DFT results

Si-III, +0.5% biaxial strain parallel to (111)
functional: modified Tersoff (force field)
E<sub>strain</sub>: 0.299 meV atom⁻¹
mean in-plane stress σ<sub>∥</sub> (positive = tensile): 0.554 GPa

In3GaAl2As6 in P3m1
functional: PET-MAD-S 1.6+D3(BJ) (machine-learned potential)
softest optical mode frequency at q = 0 (negative if unstable): 31.41 cm^-1
isotropic average of the lattice thermal conductivity tensor at 300 K: 16.82 W/(m K)
lattice contribution to the thermal conductivity normal to the c axis at 300 K: 19.45 W/(m K)
κ<sub>L</sub>,c(300 K): 11.56 W/(m K)
mean κ<sub>lat</sub> of the monoisotopic crystal at T = 300 K: 16.90 W/(m K)

AgAu in R-3m
functional: GGA-PBEsol
computed band-gap energy: 0.00 eV

ordered Mg<sub>0.5</sub>Cd<sub>0.5</sub>O in R-3m
functional: r²SCAN
a-axis length: 3.140 Å
c-axis length: 15.75 Å
density: 6.248 g/cm3
average nearest-neighbor distance: 2.192 Å
d<sub>min</sub>(O–first shell): 2.141 Å
largest O–ligand distance in the first coordination shell: 2.344 Å

InTlNa<sub>2</sub>Br<sub>4</sub> in P2/m, uniaxial strain ∥ [100]: +3%
functional: N12
atomic volume: 31.7 Å3/atom

AlInNSb in R3m
functional: r²SCAN
remark: without LO-TO splitting
highest phonon wavenumber at q = 0 (without LO–TO splitting): 586 cm^-1

Li<sub>2</sub>BaSiTe<sub>3</sub>Se in Cm
functional: HSE
computed band-gap energy: 1.66 eV

InY2AlN4 in I-4
functional: GGA-PBEsol
single-crystal elastic constant C33: 146.4 GPa
single-crystal elastic constant C44: 70.44 GPa
polycrystalline Poisson's ratio ν (Hill average): 0.373
speed of sound (longitudinal, polycrystalline): 6.028 km s⁻¹
polycrystalline transverse sound velocity: 2.715 km s⁻¹
Θ<sub>D</sub> (elastic): 368.7 K

Nb<sub>2</sub>N in P6<sub>3</sub>/mmc, fixed Mo<sub>2</sub>N cell
functional: HSE12s+SOC
electronic density of states near the Fermi level (within about 0.2 eV): 0.376 states/eV per atom

SnPd<sub>2</sub>Ba in R-3m, fixed BaRh<sub>2</sub>Sn cell
functional: MACE-MPA-0 (machine-learned potential)
softest optical mode frequency at q = 0 (negative if unstable): 48.57 cm^-1

Sc<sub>2</sub>GeSe in P6<sub>3</sub>/mmc
functional: AM05
electronic density of states near the Fermi level (within about 0.2 eV): 0.260 states/eV per atom

ordered AlAs<sub>0.4</sub>Sb<sub>0.6</sub> in I-4m2, -2% biaxial strain parallel to (001)
functional: GGA-PBEsol
E<sub>strain</sub>: 6.258 meV atom⁻¹
mean in-plane stress σ<sub>∥</sub> (positive = tensile): -1.900 GPa

ordered Mg<sub>0.5</sub>Zn<sub>0.5</sub>Sr in Fm-3m
functional: optB86b-vdW
atomic volume: 32.0 Å3/atom

TbSF in P4/nmm
functional: PBEsol+U
magnetic moment: 2.00 Bohr magnetons per atom

SrCaZn2Cl8 in I-4, +1.8% shear strain between [001] and [110]
functional: GGA-PBEsol
remark: without LO-TO splitting
highest phonon wavenumber at q = 0 (without LO–TO splitting): 290 cm^-1

In<sub>2</sub>Au in Fm-3m, +0.5% biaxial strain parallel to (110)
functional: HSE
remark: without LO-TO splitting
highest phonon wavenumber at q = 0 (without LO–TO splitting): 117 cm^-1